{"compound": "orthorhombic HoScO3 (holmium scandium oxide)", "space_group": "Pnma, no. 62", "method": "r2SCAN+rVV10", "calculated density [g/cm³]": 7.13, "decomposition energy (negative if stable) [meV atom⁻¹]": 8}